Q: What does ωB97M-V/SMD//B3LYP-D4 give for the second intermediate of Ti-O bond breaking in the aqueous etching of TiO2 by H3PO4 (modeled with the Ti(OH)3-OTi(OH)3 cluster) (3 further explicit waters, etchant at 1 mol/L, a path on which the metal first binds the new group; at this point: with the bond whole and a new group other than water on the metal)?
A: The Ti-O WBO (bond to leaving group) is 1.07, the intrinsic atomic orbital (IAO) charge on the Ti center is 1.48 e and the net atomic charge of the leaving O from IAO population analysis is -0.68 e.

Task: estimate the ωB97M-V/SMD//B3LYP-D4 result for the fifth transition state in the aqueous cleavage of the Ti-O bond of Ti(OH)3-OTi(OH)3 (a cluster model of TiO2) by H2PO4⁻ (3 further explicit waters, etchant at 1 mol/L, a path on which the metal first binds the new group; at this point: Ti-O breaks).
Answer: Ti-O WBO (bond to leaving group) 0.05, intrinsic atomic orbital (IAO) charge on the Ti center 1.50 e and net atomic charge of the leaving O from IAO population analysis -0.78 e

Task: estimate the ωB97M-V/SMD//B3LYP-D4 result for the second transition state in the aqueous cleavage of the Ti-O bond of Ti(OH)3-OSi(OH)3 (a cluster model of a silicate of Ti) by F⁻ (3 further explicit waters, etchant at 1 mol/L, a path on which the metal first binds the new group; at this point: 2 H transfers).
Answer: Ti-O WBO (bond to leaving group) 0.37, intrinsic atomic orbital (IAO) charge on the Ti center 1.48 e and net atomic charge of the leaving O from IAO population analysis -0.96 e

Task: estimate the ωB97M-V/SMD//B3LYP-D4 result for the first transition state in the aqueous cleavage of the Ti-O bond of Ti(OH)3-OTi(OH)3 (a cluster model of TiO2) by HCl (3 further explicit waters, etchant at 1 mol/L, its parts already together, a path on which the metal first binds the new group; at this point: Ti-Cl forms).
Answer: Ti-O WBO (bond to leaving group) 0.90, intrinsic atomic orbital (IAO) charge on the Ti center 1.47 e, net atomic charge of the leaving O from IAO population analysis -0.72 e and Wiberg bond order of the Ti–Cl bond being formed 0.18

Task: estimate the ωB97M-V/SMD//B3LYP-D4 result for the second intermediate in the aqueous cleavage of the Ti-O bond of Ti(OH)2F-OTi(OH)3 (a cluster model of TiO2) by HF (3 further explicit waters, etchant at 1 mol/L, a path on which the metal first binds the new group; at this point: with the bond whole and a new group other than water on the metal).
Answer: Ti-O WBO (bond to leaving group) 0.40, intrinsic atomic orbital (IAO) charge on the Ti center 1.52 e and net atomic charge of the leaving O from IAO population analysis -0.78 e

Task: estimate the ωB97M-V/SMD//B3LYP-D4 result for the first transition state in the aqueous cleavage of the Ti-O bond of TiF3-OTi(OH)3 (a cluster model of TiO2) by HF2⁻ (3 further explicit waters, etchant at 1 mol/L, a path on which the metal first binds the new group; at this point: Ti-F forms and H transfer).
Answer: Ti-O WBO (bond to leaving group) 1.14, intrinsic atomic orbital (IAO) charge on the Ti center 1.61 e, net atomic charge of the leaving O from IAO population analysis -0.70 e and Wiberg bond order of the Ti–F bond being formed 0.03

Task: estimate the ωB97M-V/SMD//B3LYP-D4 result for the third TS in the Ti-O bond-breaking reaction between HF2⁻(aq) and the TiO2 model cluster Ti(OH)3-OTi(OH)3 (3 further explicit waters, etchant at 1 mol/L, a path on which the metal first binds the new group; at this point: H transfer).
Answer: Ti-O WBO (bond to leaving group) 0.61, intrinsic atomic orbital (IAO) charge on the Ti center 1.47 e and net atomic charge of the leaving O from IAO population analysis -0.86 e

Q: What does ωB97M-V/SMD//B3LYP-D4 give for the fifth transition state in the aqueous cleavage of the Ti-O bond of Ti(OH)3-OTi(OH)3 (a cluster model of TiO2) by two HF (3 further explicit waters, etchant at 1 mol/L, its parts already together, a path on which the metal first binds the new group; at this point: Ti-O breaks)?
A: The Ti-O WBO (bond to leaving group) is 0.04, the intrinsic atomic orbital (IAO) charge on the Ti center is 1.46 e and the net atomic charge of the leaving O from IAO population analysis is -0.77 e.

Task: estimate the ωB97M-V/SMD//B3LYP-D4 result for the fourth transition state in the aqueous cleavage of the Ti-O bond of Ti(OH)3-OTi(OH)3 (a cluster model of TiO2) by H3PO4 (3 further explicit waters, etchant at 1 mol/L, a path on which the metal first binds the new group; at this point: Ti-O breaks).
Answer: Ti-O WBO (bond to leaving group) 0.04, intrinsic atomic orbital (IAO) charge on the Ti center 1.52 e and net atomic charge of the leaving O from IAO population analysis -0.76 e

Task: estimate the ωB97M-V/SMD//B3LYP-D4 result for the second transition state (TS2) in the mechanism by which H2SO4 cleaves the Ti–O bond of Ti(OH)3-OTi(OH)3 (a cluster representing TiO2) in water (3 further explicit waters, etchant at 1 mol/L, its parts already together, a path on which the metal first binds the new group; at this point: Ti-O breaks).
Answer: Ti-O WBO (bond to leaving group) 0.04, intrinsic atomic orbital (IAO) charge on the Ti center 1.43 e and net atomic charge of the leaving O from IAO population analysis -0.80 e

Q: What does ωB97M-V/SMD//B3LYP-D4 give for the transition state in the aqueous cleavage of the Ti-O bond of Ti(OH)2F-OTi(OH)3 (a cluster model of TiO2) by OH⁻ (3 further explicit waters, etchant at 1 mol/L, hydrolysis; at this point: Ti-O breaks)?
A: The Ti-O WBO (bond to leaving group) is 0.07, the intrinsic atomic orbital (IAO) charge on the Ti center is 1.53 e and the net atomic charge of the leaving O from IAO population analysis is -0.82 e.

Task: estimate the ωB97M-V/SMD//B3LYP-D4 result for the first TS of the aqueous Ti(OH)3-OTi(OH)3 + H2SO4 reaction (Ti-O bond breaking, cluster model of TiO2) (3 further explicit waters, etchant at 1 mol/L, its parts already together, a path on which the metal first binds the new group; at this point: Ti-O forms).
Answer: Ti-O WBO (bond to leaving group) 0.59, intrinsic atomic orbital (IAO) charge on the Ti center 1.54 e, net atomic charge of the leaving O from IAO population analysis -0.78 e and Wiberg bond order of the Ti–O bond being formed 0.04